Al5O6(BO3) (Cmc21) | r2SCAN+rVV10 | calculated density: 2.95 g/cm3 | energy relative to competing phases: 19 meV per atom | atomization energy per atom: 6.61 eV per atom; vs experiment: density = 2.92 g/cm³ (ceramic, 99% dense)